The (010) surface plane of Ba3Al2Si2 [No. 71] (10.0-Å-thick slab) was studied in DFT (PBE), where its work function equals 1.16 eV. Within DFT (PBE), BaSbCl [No. 9] is found to have a volume of 38.1 Å³ per atom. A neutral As-on-Rh antisite in RhNiAs [P4/nmm] (24-atom cell, from the pure elements) was studied in PET-OMat-S (machine-learned potential), where its formation energy equals 2.55 eV. Within r2SCAN+D3(BJ), the (100) surface plane of Sc2S2Se [No. 119] (7.5-Å-thick slab) is found to have an electron affinity of 5.11 eV. The (11-20) surface plane of EuGe2-type calcium disilicide (3.9-Å-thick slab) was studied in DFT (LDA), where its density of states within about 0.2 eV of the Fermi level equals 0.362 states/eV per atom. Within DFT (PBE), substitutional iron (site 2 of 2) in dhcp cobalt metal [No. 194] (Fe doping level: 6.25%) is found to have a density of states within about 0.4 eV of the Fermi level of 1.034 states/eV per atom, a spin polarisation near the Fermi level of -59.23 %, a net spin moment of the cell of 26.55 μB and a largest spin moment on one atom of 2.558 μB. Within hybrid DFT (HSE06), InGaO3 [R3c] is found to have a calculated band gap of 3.41 eV. Experiment gives InGaO3 (β-Ga2O3 type, C2/m) a band gap of 3.3 eV (approximate). The (11-20) surface plane of rhombohedral lanthanum aluminum oxide (8.0-Å-thick slab) was studied in PBE+D3 (remark: doubtful: it includes the strain energy of another functional's geometry), where its surface energy equals 1.65 J/m². Within PET-MAD-S 1.6 (machine-learned potential), Li2Mg4CoAu [No. 166] is found to have a volume of 16.5 Å³ per atom. ordered Mg1.5Zn1.5Al2N4 [No. 5] was studied in PET-OMAD-S+D3(BJ) (machine-learned potential), where its volume equals 10.8 Å³ per atom. Within PET-MAD-S 1.6 (machine-learned potential), the (110) surface of Sc3In2N5 [I4/mmm] (4.5 Å film) is found to have a surface energy of 1.13 J/m². Within DFT (r2SCAN), ordered Si0.5Ge0.5O2 [No. 20] is found to have a density of 3.181 g/cm³, a mean distance to the nearest neighbour of 1.640 Å, a lattice constant a of 7.035 Å, a lattice constant b of 7.043 Å, a lattice constant c of 6.941 Å and a mean distance from Si to its 4 nearest neighbours of 1.621 Å. Within DFT (r2SCAN), the (100) surface plane of InGa2PAs2 [No. 44] (8.1-Å-thick slab) is found to have a surface energy of 0.70 J/m². A two-dimensional structure of ordered W0.5Mo0.5S0.5Se1.5 [No. 8] (2-layer) was studied in DFT (PBE) (remark: doubtful), where its ionization energy equals 5.19 eV. A copper atom occupying a manganese lattice site in CsMn2P2 [No. 139] (Cu doping level: 10%) was studied in DFT (PBE), where its lattice constant a equals 3.813 Å, its lattice constant c equals 14.79 Å, its mean distance from the doped site to its 4 nearest neighbours equals 2.362 Å and its change in volume per atom equals -0.244 %. Within DFT (PBE), the (10-10) surface plane of wurtzite aluminium nitride [No. 186] (10.8-Å-thick slab) is found to have an ionization energy of 5.62 eV. In the lab, AlN (P63mc) shows an ionisation energy of 9.5 eV (air-exposed epitaxial film, unchanged after sputter and anneal, synchrotron ARUPS).